{"compound": "calcium manganese oxide Ca₂Mn₂O₅", "space_group": "#55", "method": "r2SCAN", "remark": "not the ground state", "enthalpy of formation [eV/atom]": -2.63}
{"compound": "sodium copper scandium telluride NaCuSc₂Te₄", "space_group": "#123", "method": "PET-OMAD-S (machine-learned potential)", "enthalpy of formation [eV/atom]": -0.78}
{"compound": "Mg4HfZrO8", "space_group": "C2/m", "method": "rVV10", "remark": "doubtful: it includes the strain energy of another functional's geometry", "enthalpy of formation [eV/atom]": -3.17}
{"compound": "lithium iridium fluoride LiIrF₆", "space_group": "#148", "method": "SevenNet-l3i5 (machine-learned potential)", "enthalpy of formation [eV/atom]": -1.94}
{"compound": "ordered InSe₀.₆₂₅S₀.₃₇₅", "space_group": "#156", "method": "PET-OMat-S+D3(BJ) (machine-learned potential)", "enthalpy of formation [eV/atom]": -0.53}
{"compound": "GaBNP", "space_group": "#187", "method": "PET-OMAD-S+D3(BJ) (machine-learned potential)", "enthalpy of formation [eV/atom]": -0.08}
{"compound": "magnesium lanthanum yttrium oxide MgLaYO₄", "space_group": "#107", "method": "MACE-MPA-0 (machine-learned potential)", "enthalpy of formation [eV/atom]": -3.26}
{"compound": "Al₂Ga₂NAs₃", "space_group": "#6", "method": "vdW-DF-cx", "remark": "doubtful: it includes the strain energy of another functional's geometry", "enthalpy of formation [eV/atom]": -0.38}
{"compound": "GeCO4", "space_group": "P2", "method": "SevenNet-0 (machine-learned potential)", "enthalpy of formation [eV/atom]": -1.26}
{"compound": "intermetallic V₆GaPb", "space_group": "#200", "method": "PBE", "enthalpy of formation [eV/atom]": 0.05}
{"compound": "gold bismuth fluoride AuBiF₄", "space_group": "#65", "method": "r²SCAN+D3(BJ)", "enthalpy of formation [eV/atom]": -1.67}
{"compound": "ordered Ge₀.₃₇₅Si₀.₆₂₅", "space_group": "#156", "method": "r²SCAN+rVV10", "remark": "doubtful: it includes the strain energy of another functional's geometry", "enthalpy of formation [eV/atom]": 0.03}
{"compound": "InGaBi2", "space_group": "P3m1", "method": "PET-OMat-S (machine-learned potential)", "enthalpy of formation [eV/atom]": 0.05}
{"compound": "intermetallic Cu₇AuIn₄", "space_group": "#10", "method": "r²SCAN+rVV10", "remark": "doubtful: it includes the strain energy of another functional's geometry", "enthalpy of formation [eV/atom]": 0.01}
{"compound": "Fe3Co2Mn", "space_group": "Cmmm", "method": "PBE", "enthalpy of formation [eV/atom]": 0.01}
{"compound": "scandium gallium aluminum oxide ScGa₂AlO₆", "space_group": "#146", "method": "PBEsol", "enthalpy of formation [eV/atom]": -2.64}
{"compound": "intermetallic Mn₂PtNi₅", "space_group": "#123", "method": "AM05", "enthalpy of formation [eV/atom]": -0.13}
{"compound": "intermetallic Ni₂AuIn₃", "space_group": "#65", "method": "PET-OMat-S (machine-learned potential)", "enthalpy of formation [eV/atom]": -0.18}
{"compound": "cadmium chromium silicide CdCrSi", "space_group": "#5", "method": "SevenNet-l3i5 (machine-learned potential)", "enthalpy of formation [eV/atom]": 0.18}
{"compound": "ZrGe5N8", "space_group": "R-3m", "method": "rev-vdW-DF2", "enthalpy of formation [eV/atom]": -0.23}
{"compound": "lanthanum lutetium scandium oxide LaLuSc₂O₆", "space_group": "#164", "method": "SevenNet-0 (machine-learned potential)", "enthalpy of formation [eV/atom]": -3.55}
{"compound": "YCuOTe", "space_group": "#156", "method": "PBE", "enthalpy of formation [eV/atom]": -1.55}
{"compound": "lanthanum scandium niobium oxide LaScNb₂O₈", "space_group": "#5", "method": "SevenNet-l3i5 (machine-learned potential)", "enthalpy of formation [eV/atom]": -2.99}
{"compound": "Rb4RuS4", "space_group": "P-43m", "method": "optB88-vdW", "remark": "doubtful: it includes the strain energy of another functional's geometry", "enthalpy of formation [eV/atom]": -1.03}